Calculated properties

compound, space group, case, functional, remark, result
Ta diffusion along the Σ7 (21-30)[0001] symmetric tilt grain boundary in hcp Ru, -, -, r2SCAN meta-GGA, this method missed its lab check, "Ea along [4-510], with any defect formation energy included 4.05 eV"
reaction MoCp(CO)2(NO)* → MoCp(CO)2* + NO* on Mo(321) precovered with 10.8 NH per nm², -, slab cell with a surface area of 1.67 nm², harmonic transition-state theory on optB88-vdW//rev-vdW-DF2, "the same calculation in rev-vdW-DF2 missed its lab check on clean surfaces' barriers; the barrier may be far too high, as the path may not begin at the reactant's lowest pose; only an estimate, as no saddle converged; may be too fast, as any rise to the separated fragments isn't counted", "log10 of the reactive sticking probability at 300 °C, assuming no blocking by the layer -4.1"
Ta2Si, "I4/mcm, tetragonal", "freestanding 0.73-nm-thick (110)-oriented thin film, 7 atomic planes, Ta termination top and bottom, bulk-truncated d12(Ta–Si) = 0.75 Å, 300 K, I ∥ [001]", PBEsol + non-self-consistent spin-orbit coupling on rescaled r2SCAN geometries, not checked against measurements, G_ball/W 5.10 G₀/nm; ballistic conductance normalised to cross-sectional area 0.546 ×10¹⁵ S/m²; ballistic conductance per unit area relative to bulk 1.68; σ/σ_bulk (same constant τ) 1.57
non-crystalline Ga-Zn oxide of metal composition Ga:Zn = 2:1, -, "O atom (bonded to 2 Ga and 1 Zn at 1.82 to 1.92 Å), defect-free, melt-quenched sample 7", LAK on r2SCAN geometries, such values missed their lab check; a learned potential made the glass, oxygen-17 quadrupolar coupling C_Q 4.58 MHz
gas-phase dissociation CrO2(NMe2)2 → CrO2(NMe2) + NMe2, -, -, r2SCAN-D4//ωB97X-D3(BJ), not checked against measurements; the double hybrid and the other functionals disagree, "bond strength (BDE, 0 K) 2.57 eV"
Si, -, "complex formed by Se at a substitutional site and a Ni interstitial, minimum-energy configuration at every charge state", r2SCAN meta-GGA, -, "(2+/1+) defect level above the top of the valence band 0.12 eV; shift per unit pressure of the (+2/+1) defect level measured from the valence band edge, ET − EV -5 meV/GPa; pressure coefficient of the (+2/+1) transition level relative to the conduction band, as depth below the CBM -13 meV/GPa"
"slab model of the orthorhombic Pca21 ZrO2 (001) surface (free-standing, 6 cation layers)", -, "polar along c, 1×2 in-plane supercell, 2 ion pairs adsorbed (OH⁻ on the positive side, H⁺ on the negative side), 1 substitutional magnesium on zirconium sites and 1 oxygen vacancy per 53 Å² supercell, dopants in the cation plane nearest the negative polar surface", LDA on r2SCAN+rVV10 geometries, the same calculation in r2SCAN+rVV10 missed its lab check; the doped film is only metastable with the dopants in the middle; includes a rearrangement of a face with the dopants in the middle, "dopant segregation energy referenced to the mid-film site, negative when segregation is favored -0.889 eV per Mg"
(0001) face of beta-Si3N4 carrying 6.0 NH2 sites and 6.0 NH sites per nm², -, "band of the Si-N stretch of NH bonded to Hf and Si (one mode per cell) at the reacting site after the step N-Hf(NH2)(NEtMe)2* + NH3 → N-Hf(NH2)2(NEtMe)* + HNEtMe (earlier: Hf(NEtMe)4 binds at N-H and loses NEtMe as HNEtMe, then NH3 replaces the grafted group's NEtMe with NH2, releasing HNEtMe), 1.5 nm² per periodic cell", DFT (PBEsol), not checked against measurements; the product may have lower forms, IR intensity per cell with the field normal to the surface 55 km/mol
HfO2, Pca21, "In on Hf's site, charge +1, spin 1, about C1 symmetry, nucleus: O with 3 Hf at 2.04 to 2.25 Å, 2.42 Å from the atom with the most spin", HSE06 hybrid DFT, "a lower, rearranged state exists; the electron may be partly the host's own", "isotropic part of the ¹⁷O hyperfine tensor -15.4 MHz; axial component of the ¹⁷O hyperfine tensor, (A∥ − A_iso)/2 -16.8 MHz; quadrupolar coupling constant χ of oxygen-17 -3.50 MHz; η_EFG 0.65; atomic spin population (Voronoi partitioning) 0.203 electrons; atomic s spin population ρs (PAW sphere) 0.005 electrons"
aqueous-phase reaction of HF with Si(SiH3)(OH)2-SiH3 (Si cluster model) that breaks the Si-Si bond, -, "associative pathway, 2 additional explicit waters, etchant concentration 1 mol/L", DLPNO-CCSD(T)/CBS//B3LYP-D4 plus ωB97M-V/SMD solvation, this method missed its lab check, Gibbs free energy barrier at 25 °C (largest rise from the reactants or any preceding minimum) 92.5 kJ/mol; log10 of the per-bond transition state theory rate in s⁻¹ at 25 °C in 1 M etchant -3.4
zinc-blende Si0.5Ge0.5, -, "substitutional Co on the Si site, an ordered alloy, charge 0, spin 1/2, about C3v symmetry, nucleus: Si with 4 Ge at 2.39 to 2.40 Å, 3.92 Å from the atom with the most spin, mean of 3 alike", HSE06 hybrid DFT, may be spin-contaminated; the isotropic part lacks core polarization, smallest-magnitude principal value of the ²⁹Si hyperfine tensor -7.10 MHz; ²⁹Si A-tensor principal component of second-largest magnitude -8.74 MHz; largest-magnitude principal value of the ²⁹Si hyperfine tensor -9.25 MHz
a free-standing (101) film of 8 cation layers cut from polar orthorhombic (Pca21) Hf0.5Zr0.5O2, -, "polar axis c, Hf and Zr in alternate planes, with 1 × (3 O replaced by 2 N) on each face per 37 Å² cell, faces named by its polarization as cut", one-shot HSE06 on r2SCAN+rVV10 orbitals and geometries, not checked against measurements, bulk energy of the parent phase with respect to monoclinic P21/c bulk 66.1 meV per cation